Crystal & Space group & Case & Method & Remark & Surface energy [J/m²] \\
\hline
CdPbSeTe & No. 160 & (11-20) surface, 6.4 Å thick film & PET-OMat-S (machine-learned potential) & - & 0.15 \\
AlCrMo & No. 107 & (110) surface, 10.8 Å thick film & MACE-MPA-0 (machine-learned potential) & - & 2.07 \\
BeMgO2 & P3m1 & (11-20) surface, 4.5 Å film & PBE & - & 0.80 \\
Li2ScBiS4 & C2/m & (010) surface, 7.6 Å film & PBE & - & 0.46 \\
ordered Ta$_{0.5}$Nb$_{0.5}$As & No. 44 & (010) surface, 6.9 Å thick film & PET-MAD-S 1.6 (machine-learned potential) & - & 2.41 \\
AlGaO$_3$ & No. 148 & (0001) surface, 17.9 Å thick film & WC & doubtful: it includes the strain energy of another functional's geometry & 1.34 \\
CoPtOSe & No. 160 & (11-20) surface, 4.7 Å thick film & MACE-MPA-0 (machine-learned potential) & - & 0.34 \\
Si$_2$CGe & No. 160 & (11-20) surface, 6.7 Å thick film & MACE-MPA-0 (machine-learned potential) & - & 0.73 \\
AlCo$_2$Ir & No. 71 & (010) surface, 6.1 Å thick film & PET-OMat-S (machine-learned potential) & - & 1.93 \\
ordered TaAs$_{0.5}$P$_{0.5}$ & No. 187 & (11-20) surface, 6.6 Å thick film & PBEsol & - & 2.51 \\
GeZrO$_4$ & No. 65 & (010) surface, 10.0 Å thick film & rigid-ion Morse (force field) & - & 2.19 \\
PbSn$_2$Si & No. 160 & (11-20) surface, 6.7 Å thick film & PET-OMat-S (machine-learned potential) & - & 0.51 \\